Calculated properties

* InCo5Sc2Si2 (space group #127): r2SCAN meta-GGA In 5p PDOS per atom integrated over occupied states 2.6, barycentre of the filled part of the In 5p band referenced to the Fermi energy -3.23 eV, Si 3p PDOS per atom integrated over occupied states 3.0, barycentre of the filled part of the Si 3p band referenced to the Fermi energy -4.29 eV
* C14H14N4S2 (space group P21/c): r2SCAN+rVV10 C 2p PDOS per atom integrated over occupied states 2.7, band center ε_2p − E_VBM of occupied C states -5.42 eV, H 1s PDOS per atom integrated over occupied states 0.7, band center ε_1s − E_VBM of occupied H states -6.22 eV, N 2p PDOS per atom integrated over occupied states 3.5, band center ε_2p − E_VBM of occupied N states -4.99 eV
* SnSc8S4 (space group #87): r2SCAN meta-GGA Sc 3d PDOS per atom integrated over occupied states 2.0, barycentre of the filled part of the Sc 3d band referenced to the Fermi energy -2.07 eV, Sn 5s PDOS per atom integrated over occupied states 1.5, barycentre of the filled part of the Sn 5s band referenced to the Fermi energy -7.81 eV, Sn 5p PDOS per atom integrated over occupied states 3.3, barycentre of the filled part of the Sn 5p band referenced to the Fermi energy -2.60 eV
* Sc2TmTl3Se6 (space group #12): r2SCAN+rVV10 Sc–Se nearest-neighbor distance 2.72 Å, Tm–Se nearest-neighbor distance 2.80 Å, Tl–Se nearest-neighbor distance 3.23 Å
* (C6H8N2)(C6Br2F4) (space group #2): r2SCAN + SOC r2SCAN gap with SOC 3.21 eV
* WBa3N3 (space group #176): r2SCAN+rVV10 density of electronic states at εF 0.14 per eV per atom
* GaOF (space group #70): r2SCAN meta-GGA formation energy per atom -2.36 eV per atom
* AgTl2SbBr6 (space group #14): r2SCAN+rVV10 band center ε_5s − E_VBM of occupied Sb states -8.19 eV, Sb 5p PDOS per atom integrated over occupied states 2.1, Br 4p PDOS per atom integrated over occupied states 5.4, band center ε_4p − E_VBM of occupied Br states -2.64 eV
* Bi3Pd4SrBa2 (space group #115): r2SCAN+rVV10 interband ε2 averaged over 800–2500 nm 22
* In2BiSe4 (space group #87): r2SCAN+rVV10 electron effective mass in the ab plane 2.7 m_0, effective electron mass in the c direction 3.1 m_0
* Ca2Ru3CuGe4 (space group P-4m2): r2SCAN meta-GGA ρλ along the worst axis 33.1 ×10⁻¹⁶ Ω m²
* SnBi2S4 (space group #166), tin-119 Mössbauer spectra: r2SCAN+rVV10 Sn IS vs. CaSnO3 or SnO2 3.86 mm/s, QS(Sn) 0.02 mm/s, principal EFG component Vzz at the Sn site -0.20 ×10²¹ V/m², ηQ(Sn) 0.00
* PuAg2Ba3O9 (space group #164): r2SCAN meta-GGA formation energy per atom -2.10 eV per atom
* LaPd2In (space group Pmma): r2SCAN meta-GGA density of electronic states at εF 0.39 per eV per atom
* AgY5Si2 (space group #140): r2SCAN meta-GGA nearest-neighbour Si–Si distance 2.60 Å, Y–Si nearest-neighbor distance 2.98 Å, Y–Ag nearest-neighbor distance 3.20 Å
* TaRu3 (space group Pnma): r2SCAN meta-GGA cell volume per atom 14.6 Å³ per atom